Compound; Space group; Functional; Result
monoclinic ordered Hg₀.₂₅Zn₀.₇₅Se₀.₅Te₀.₅; Cm; Stillinger-Weber (force field); "modulus of rigidity (Hill average) 24.99 GPa; isotropic Young's modulus in the Voigt–Reuss–Hill (VRH) scheme 66.14 GPa; Hill-averaged Poisson ratio 0.323; longitudinal sound speed in the polycrystalline material 3.907 km/s; aggregate shear-wave velocity VS 1.997 km/s; Debye temperature ΘD from the average sound velocity 222.5 K"
rhombohedral indium gallium phosphide (In₂Ga₅P₇); R3m; MACE-MPA-0+D3(BJ) (machine-learned potential); "modulus of rigidity (Hill average) 36.67 GPa; isotropic Young's modulus in the Voigt–Reuss–Hill (VRH) scheme 95.10 GPa; C11 132.9 GPa; C12 52.92 GPa; C13 46.31 GPa; C33 144.5 GPa"
tetragonal intermetallic Ta₃Pt₄; I4/mmm; MACE-MPA-0 (machine-learned potential); "modulus of rigidity (Hill average) 72.17 GPa; isotropic Young's modulus in the Voigt–Reuss–Hill (VRH) scheme 196.5 GPa; C11 282.5 GPa; C12 250.7 GPa; C13 167.8 GPa; C33 384.9 GPa"
rhombohedral LaRa₂SbO₆; R3̄; GGA-PBEsol; "modulus of rigidity (Hill average) 21.72 GPa; isotropic Young's modulus in the Voigt–Reuss–Hill (VRH) scheme 61.63 GPa; C11 155.6 GPa; C12 133.5 GPa; C13 93.67 GPa"
trigonal ordered In₀.₅Ga₀.₂₅Al₀.₂₅Sb; P3m1; HSE06; "modulus of rigidity (Hill average) 27.38 GPa; isotropic Young's modulus in the Voigt–Reuss–Hill (VRH) scheme 69.15 GPa; C11 87.34 GPa; C12 31.90 GPa; C13 23.48 GPa; C33 105.3 GPa"
rhombohedral AlSc₂K₃Sb₃H₃; R3; PET-MAD-S 1.6+D3(BJ) (machine-learned potential); "modulus of rigidity (Hill average) 11.91 GPa; isotropic Young's modulus in the Voigt–Reuss–Hill (VRH) scheme 30.05 GPa; C11 59.55 GPa; C12 29.35 GPa; C13 15.23 GPa; C33 14.02 GPa"
rhombohedral yttrium lutetium aluminum oxide (Y₂LuAlO₆); R3̄; PET-OMat-S (machine-learned potential); "modulus of rigidity (Hill average) 72.83 GPa; isotropic Young's modulus in the Voigt–Reuss–Hill (VRH) scheme 185.1 GPa; C11 306.9 GPa; C12 117.1 GPa; C13 49.26 GPa; C33 209.5 GPa"
monoclinic potassium gold cobalt oxide (K₂AuCoO₄); Pm; SevenNet-0 (machine-learned potential); "modulus of rigidity (Hill average) 11.11 GPa; isotropic Young's modulus in the Voigt–Reuss–Hill (VRH) scheme 30.29 GPa; largest normal-mode wavenumber at the simulation cell's Brillouin-zone center 563.9 cm^-1; Hill-averaged Poisson ratio 0.363; longitudinal sound speed in the polycrystalline material 3.495 km/s; aggregate shear-wave velocity VS 1.620 km/s"
Ta2W2Ir; I4/mmm; PET-OMat-S (machine-learned potential); "modulus of rigidity (Hill average) 74.24 GPa; isotropic Young's modulus in the Voigt–Reuss–Hill (VRH) scheme 203.3 GPa; C11 325.7 GPa; C12 250.8 GPa; C13 205.1 GPa; C33 357.0 GPa"
rhombohedral strontium magnesium selenide (SrMgSe₂); R3m; PET-MAD-S 1.6 (machine-learned potential); "modulus of rigidity (Hill average) 30.34 GPa; isotropic Young's modulus in the Voigt–Reuss–Hill (VRH) scheme 76.12 GPa; C11 90.78 GPa; C12 37.85 GPa; C13 20.81 GPa; C33 126.0 GPa"
tetragonal intermetallic LaIrGa₃; I4mm; MACE-MPA-0 (machine-learned potential); "modulus of rigidity (Hill average) 26.44 GPa; isotropic Young's modulus in the Voigt–Reuss–Hill (VRH) scheme 70.95 GPa; C11 101.7 GPa; C12 39.66 GPa; C13 75.61 GPa; C33 130.5 GPa"
rhombohedral potassium hexafluoroaurate; R3̄; SevenNet-0+D3(BJ) (machine-learned potential); "modulus of rigidity (Hill average) 8.10 GPa; isotropic Young's modulus in the Voigt–Reuss–Hill (VRH) scheme 21.14 GPa; C11 37.30 GPa; C12 16.64 GPa; C13 9.78 GPa; C33 23.07 GPa"
tetragonal intermetallic Au₅AgGa; P4/mmm; PET-OMAD-S (machine-learned potential); "modulus of rigidity (Hill average) 21.33 GPa; isotropic Young's modulus in the Voigt–Reuss–Hill (VRH) scheme 60.75 GPa; C11 155.6 GPa; C12 123.0 GPa; C13 125.7 GPa; C33 140.9 GPa"
MgZn2S2Se; I-4m2; PET-MAD-S 1.6 (machine-learned potential); "modulus of rigidity (Hill average) 27.82 GPa; isotropic Young's modulus in the Voigt–Reuss–Hill (VRH) scheme 73.03 GPa; C11 111.3 GPa; C12 29.94 GPa; C13 53.55 GPa; C33 87.45 GPa"
trigonal SnGe₅Se₅Te; P3m1; PET-OMat-S (machine-learned potential); "modulus of rigidity (Hill average) 18.86 GPa; isotropic Young's modulus in the Voigt–Reuss–Hill (VRH) scheme 47.35 GPa; C11 75.11 GPa; C12 21.63 GPa; C13 23.28 GPa; C33 31.02 GPa"
trigonal calcium cadmium oxide (CaCdO₂); P3₁21; MACE-MPA-0 (machine-learned potential); "modulus of rigidity (Hill average) 22.05 GPa; isotropic Young's modulus in the Voigt–Reuss–Hill (VRH) scheme 60.74 GPa; C11 123.2 GPa; C12 82.21 GPa; C13 54.18 GPa; C33 120.7 GPa"